Q: What does r²SCAN+rVV10 give for C26H18Mn4N20O10 [P-1]?
A: The net spin moment is 0.0 Bohr magnetons per atom.

Q: What does DFT (r2SCAN) give for FeNiGa intermetallic [P3m1]?
A: The formation enthalpy is -0.2 eV/atom.

Task: estimate the DFT (r2SCAN) result for Ti6CON [P42nm].
Answer: Ti–C nearest-neighbor distance 2.07 angstrom, Ti–N nearest-neighbor distance 2.07 angstrom and Ti–O nearest-neighbor distance 2.09 angstrom

Q: What does DFT (r2SCAN) give for BaPtAl9 intermetallic [P63/mmc]?
A: The G-modulus is 42.7 GPa, the elastic modulus is 108 GPa, the lateral contraction ratio ν is 0.27, the theoretical density is 4.53 g/cm³, the bulk modulus −V(∂P/∂V) is 75.2 GPa and the universal anisotropy is 0.47.

Task: estimate the r²SCAN+rVV10 shifted to the HSE06 gap result for the mercury cadmium telluride HgCd7Te8 [F-43m].
Answer: direct optical absorption coefficient α at λ = 589 nm 6.0 per μm and ideal PCE at 0.5 μm absorber thickness (direct transitions only) 31.4 %

Q: What does DFT (r2SCAN) give for the europium ruthenium boride EuRuB4 [Pbam]?
A: The net spin moment is 1.0 Bohr magnetons per atom.

Q: What does r²SCAN+rVV10 give for C20H39N5O7 [P1]?
A: The volume per atom is 8 Å^3/atom.

Q: What does r²SCAN+U shifted to the HSE06 gap give for the mercury nickel fluoride HgNiF6 [R-3]?
A: The ordinary refractive index at 589 nm is 2.05 and the refractive index nc at 589 nm is 2.10.